DFT results

O vacancy in the interfacial region of orthorhombic Hf₀.₅Zr₀.₅O₂(100) on amorphous SiO₂, 1.9 Å deep in the a-SiO₂ layer measured from interface 1, bonded to 2 Si by HSE06 (remark: one site in one model; a metastable level; this method missed its lab check; includes rebonding) -> vertical level above valence band of orthorhombic Hf0.5Zr0.5O2 (charge +1 to 0) 4.86 eV, Franck-Condon shift in the final state of the +1 → 0 charge transition 3.70 eV, mass-weighted atomic displacement on charge capture or emission, ΔQ (+1/0) 14.8 amu^½ Å